Formula; Symmetry; System; Theory; Remark; Surface energy per unit area [J/m²]
BaCd2O3; No. 71; (001) face; r2SCAN; -; 0.82
TiMoAl2; I4/mmm; (213) surface; r2SCAN; -; 2.01
ZnAlReO3N; P-4m2; (210) surface; r2SCAN; may be polar; 1.82
LaCo3Pt2; No. 191; (11-20) face; r2SCAN; -; 1.47
lanthanum trifluoride (LaF3); No. 62; (101) face; r2SCAN; -; 0.60
TiBe3; R-3m; (01-18) surface; r2SCAN+rVV10; -; 2.86
Zn4GeTe5; No. 156; (11-22) face; r2SCAN+rVV10; -; 0.53
Rb4AsCl3; No. 4; (001) face; r2SCAN+rVV10; -; 0.17
ordered In0.2Ga0.8Sb; No. 82; (312) face; r2SCAN; -; 0.53
Sc2RuAl3; No. 194; (20-21) face; r2SCAN; -; 1.73
ScRu2Sb; No. 225; (210) face; r2SCAN+rVV10; -; 2.46
La2Tm3Ru2; No. 2; (111) face; r2SCAN; -; 0.94
MoSn15Ge16Si31As; P1; (001) surface; r2SCAN; -; 1.00
Li4ZnTeO6; C2; (22-1) surface; r2SCAN; -; 0.98
LiCa2ZnAsTe2; No. 160; (01-15) face; r2SCAN; -; 0.36
L12 HfPt3; Pm-3m; (211) surface; r2SCAN; -; 2.32
CaZnO2; No. 62; (212) face; r2SCAN; -; 1.19
Ag2ZnSnTe2S2; Fmm2; (010) surface; r2SCAN+rVV10; -; 0.39
C15 HfW2; Fd-3m; (110) surface; r2SCAN; -; 3.33
Ta6Ni16Ga4Ge3; No. 139; (213) face, ISPIN = 1; r2SCAN; -; 2.25
W2Si3; No. 139; (103) face; r2SCAN; -; 1.87
W2O7; No. 82; (112) face; r2SCAN; may be polar; 0.80
Y5Ni10Al2; Cm; (10-1) surface, no spin; r2SCAN; -; 1.58
Mg3ZrS4; No. 194; (10-16) face; r2SCAN; -; 1.00